formula, space group, case, method, remark, result
WMo, Cmme, -1.6% biaxial strain in the (001) plane, EAM (force field), -, "energy relative to the unstrained cell 13.59 meV/atom; mean in-plane stress, positive in tension -8.861 GPa"
HfRhGe, P-62m, (0001) in-plane biaxial strain of +1%, SevenNet-0 (machine-learned potential), -, "energy relative to the unstrained cell 1.479 meV/atom; mean in-plane stress, positive in tension 1.381 GPa"
Ba2PbSn3O9, P4/mmm, under uniaxial strain of +1% in the [100] direction, r²SCAN, -, "energy relative to the unstrained cell 0.932 meV/atom; uniaxial stress, positive in tension 2.372 GPa"
Pr2CuO4, I4/mmm, "-3% uniaxial strain along [100], other dimensions held", CHGNet 0.3.0 (machine-learned potential), -, "energy relative to the unstrained cell 8.642 meV/atom; uniaxial stress, positive in tension -6.750 GPa"
Hf2Ti2AlN3, P63/mmc, +2% biaxial strain in the (0001) plane, PET-MAD-S 1.6 (machine-learned potential), -, "energy relative to the unstrained cell 9.838 meV/atom; mean in-plane stress, positive in tension 6.155 GPa"
SrHg2Si2, Imm2, -1.2% biaxial strain in the (001) plane, SevenNet-l3i5 (machine-learned potential), -, "energy relative to the unstrained cell 1.472 meV/atom; mean in-plane stress, positive in tension -0.861 GPa"
FePdNi, Imm2, under uniaxial strain of -1% in the [010] direction, MACE-MPA-0 (machine-learned potential), -, "energy relative to the unstrained cell 0.342 meV/atom; uniaxial stress, positive in tension -0.793 GPa"
W2MoO9, Cmmm, (001) in-plane biaxial strain of -1%, PET-OMAD-S (machine-learned potential), -, "energy relative to the unstrained cell 4.257 meV/atom; mean in-plane stress, positive in tension -4.612 GPa"
ordered Sn0.0625Ge0.0625Si0.875, P-42m, under uniaxial strain of +3% in the [001] direction, GGA-PBEsol, -, "energy relative to the unstrained cell 6.619 meV/atom; uniaxial stress, positive in tension 3.469 GPa"
Mn2SnS4, Cmmm, "+2.4% biaxial strain in the (001) plane, other dimensions held", PET-OMat-S (machine-learned potential), -, "energy relative to the unstrained cell 7.387 meV/atom; mean in-plane stress, positive in tension 2.338 GPa"
TlScS2, P63/mmc, (0001) in-plane biaxial strain of -1%, LDA, -, "energy relative to the unstrained cell 1.624 meV/atom; mean in-plane stress, positive in tension -1.227 GPa"
HfSSe, P3m1, strained +6.75% in shear between [1-100] and [0001], PBE+D3(BJ), -, energy relative to the unstrained cell 5.054 meV/atom; shear stress 1.085 GPa
α-SnO, P4/nmm, "+3.6% biaxial strain in the (001) plane, other dimensions held", PBE+D3, -, "energy relative to the unstrained cell 21.66 meV/atom; mean in-plane stress, positive in tension 4.815 GPa"
BaSbCl, Cc, under uniaxial strain of +1.5% in the [010] direction, GGA-PBE, -, "energy relative to the unstrained cell -1.542 meV/atom; uniaxial stress, positive in tension 0.108 GPa"
ordered SnSe0.75S0.25, Pm-3m, (111) in-plane biaxial strain of +2.4%, SevenNet-0 (machine-learned potential), -, "energy relative to the unstrained cell 4.493 meV/atom; mean in-plane stress, positive in tension 1.101 GPa"
rhombohedral Sb, R-3m, +1% biaxial strain in the (0001) plane, PBE+D3(BJ), -, "energy relative to the unstrained cell 2.058 meV/atom; mean in-plane stress, positive in tension 1.021 GPa"
SiO2, P6222, +2% biaxial strain in the (10-10) plane, SCAN, -, "energy relative to the unstrained cell 7.212 meV/atom; mean in-plane stress, positive in tension 4.457 GPa"
HfZrNb2O8, P-4m2, (001) in-plane biaxial strain of -1%, GGA-PBE, -, "energy relative to the unstrained cell 4.188 meV/atom; mean in-plane stress, positive in tension -5.756 GPa"
Mg3Zn5SSe7, Pm, (010) in-plane biaxial strain of +3%, PET-OMat-S (machine-learned potential), -, "energy relative to the unstrained cell 13.13 meV/atom; mean in-plane stress, positive in tension 2.820 GPa"
A-type lutetium oxide, P-3m1, (0001) in-plane biaxial strain of +1.5%, PBE+D3, -, "energy relative to the unstrained cell 5.204 meV/atom; mean in-plane stress, positive in tension 4.087 GPa"
lead iron tantalate, P4/mmm, strained +3.6% in shear between [110] and [001], MACE-MPA-0 (machine-learned potential), not the ground state, energy relative to the unstrained cell 1.773 meV/atom; shear stress 2.165 GPa
In3Al3PAs5, P3m1, (0001) in-plane biaxial strain of -1.5%, PET-OMAD-S (machine-learned potential), -, "energy relative to the unstrained cell 4.564 meV/atom; mean in-plane stress, positive in tension -1.986 GPa"
TaNb3C2N2, I4/mmm, "-1.5% biaxial strain in (001), no Poisson relaxation", PET-OMat-S (machine-learned potential), -, "energy relative to the unstrained cell 12.79 meV/atom; mean in-plane stress, positive in tension -12.83 GPa"
wurtzite CdS, P63mc, -2.4% biaxial strain in the (0001) plane, LDA, -, "energy relative to the unstrained cell 8.844 meV/atom; mean in-plane stress, positive in tension -2.442 GPa"
Ga3PAsSb, Imm2, -0.5% biaxial strain in the (001) plane, GGA-PBEsol, -, "energy relative to the unstrained cell 0.474 meV/atom; mean in-plane stress, positive in tension -0.556 GPa"
ordered Ga0.75Al0.25N, P3m1, under uniaxial strain of -1.6% in the [0001] direction, PET-OMAD-S (machine-learned potential), -, "energy relative to the unstrained cell 3.069 meV/atom; uniaxial stress, positive in tension -5.414 GPa"
Ru3RhCo2Al6, Cm, (001) in-plane biaxial strain of -3.6%, GGA-PBEsol, -, "energy relative to the unstrained cell 49.96 meV/atom; mean in-plane stress, positive in tension -18.73 GPa"
Sn5SiGe6, P31m, (0001) in-plane biaxial strain of -1%, PET-OMat-S (machine-learned potential), -, "energy relative to the unstrained cell 2.214 meV/atom; mean in-plane stress, positive in tension -1.263 GPa"
perite PbBiO2Cl, -, "-3% biaxial strain in (100), no Poisson relaxation", GGA-PBE, -, "energy relative to the unstrained cell 14.17 meV/atom; mean in-plane stress, positive in tension -3.942 GPa"
Cd2GeSiO6, R3, under uniaxial strain of +0.8% in the [0001] direction, GGA-PBEsol, -, "energy relative to the unstrained cell 0.445 meV/atom; uniaxial stress, positive in tension 1.628 GPa"
SiGe, P3m1, -2% uniaxial strain along [0001], Tersoff (force field), -, "energy relative to the unstrained cell 4.371 meV/atom; uniaxial stress, positive in tension -3.289 GPa"
Nb3V3S8, Pm, +2.4% biaxial strain in the (100) plane, MACE-MPA-0 (machine-learned potential), -, "energy relative to the unstrained cell 9.447 meV/atom; mean in-plane stress, positive in tension 3.263 GPa"